{"compound": "an O vacancy with 2 N in place of 2 O beside it near the interface of amorphous HfO2 on monolayer MoS2", "system": "1.1 Å into the amorphous HfO2 from interface 1", "method": "HSE06+D3(BJ)", "remark": "one site in one model; one charge is only metastable; involves a charge at which two N have bonded as N2 or its anion; the defect moves or rebonds away from this site; includes a wider rearrangement of the stack; this method missed its lab check", "transition level above valence band of monolayer MoS2 (+3/+2) [eV]": 2.43, "transition level above valence band of monolayer MoS2 (+2/+1) [eV]": 2.42}
{"compound": "Mo on Al's site near the interface of amorphous Al2O3 on monolayer MoS2", "system": "5.0 Å into the amorphous Al2O3 from interface 1, at a site bonded to 4 O", "method": "HSE06+D3(BJ)", "remark": "one site in one model; includes a wider rearrangement of the stack; not converged with the cell's size; this method missed its lab check", "transition level above valence band of monolayer MoS2 (+2/+1) [eV]": 1.19, "transition level below conduction band of monolayer MoS2 (+2/+1) [eV]": 0.93, "transition level above valence band of amorphous Al2O3 (+2/+1) [eV]": 1.95, "transition level below conduction band of amorphous Al2O3 (+2/+1) [eV]": 3.48}